Calculated properties

crystal & case & functional & result \\
\hline
Si(111), with one H on each top Si atom & etch step (*Si)SiF3 + HF(g) + H2O(g) → *SiH + H2O(g) + SiF4(g) (HF breaking the last Si-Si back bond, with H2O as the proton's relay; once the site has reacted with 2 HF), 1.15 nm² cell & r²SCAN+rVV10 & zero-point correction to the activation barrier from the adsorbed state -0.14 eV; difference in zero-point vibrational energy between the transition state and the separated reactants 0.02 eV; zero-point contribution to E_coads of both molecules before reaction 0.17 eV \\
α-quartz SiO2(0001) with 9.7 F per nm² & etch step (*O)2SiF2 + ClF3(g) → (*O)SiF3 + *OClF2 (ClF3 breaking the Si-O back bond), 1.44 nm² cell & r²SCAN+rVV10 & zero-point correction to the activation barrier from the adsorbed state 0.01 eV; difference in zero-point vibrational energy between the transition state and the separated reactants 0.03 eV; ZPE contribution to the adsorption energy of the unreacted adsorbed state 0.02 eV \\